Task: estimate the HSE06 result for MnIrCoAl in F-43m.
Answer: electronic DOS in a window of about ±0.2 eV centered on the Fermi energy 0.443 states/eV per atom, spin polarization near the Fermi level -42.69 % and maximum spin magnetic moment on a single atom 3.747 Bohr magnetons

Task: estimate the r²SCAN result for the (11-20) surface of LaYAsSb in R3m (8.6 Å film).
Answer: mean NN distance 2.903 Å, film thickness (nucleus to nucleus) 6.962 Å and shortest interatomic distance 2.808 Å

Task: estimate the SevenNet-0 (machine-learned potential) result for neutral P on the Ru site in skutterudite PrRu4P12 (pure-element reservoirs, 34-atom supercell).
Answer: defect formation energy 2.48 eV

Q: What does LDA give for a 2D sheet of ZrSHCl in R3m (thickness of 2 layers)?
A: The conduction-band effective mass is 2.90 m_e.

Task: estimate the HSE06 result for a neutral Sc-on-In antisite in ScIrCoIn in F-43m (32-atom cell, from the pure elements) (remark: doubtful: it includes the strain energy of another functional's geometry).
Answer: defect formation energy -1.00 eV

Q: What does r2SCAN+D3(BJ)+SOC give for a neutral vacancy on the P sublattice (site 3 of 3) in CuGe2P3 in Cc (pure-element reservoirs, 36-atom supercell) (remark: doubtful: it includes the strain energy of another functional's geometry)?
A: The defect formation energy is 2.21 eV.

Q: What does MS-PBEl give for the TiPd8 (001) surface in I4/mmm (7.7 Å thick) (remark: doubtful: it includes the strain energy of another functional's geometry)?
A: The surface energy σ is 1.84 J m-2.

Q: What does HSE12 give for the KNa2P (100) surface in Pmmn (9.8 Å thick)?
A: The calculated E_gap is 0.88 eV.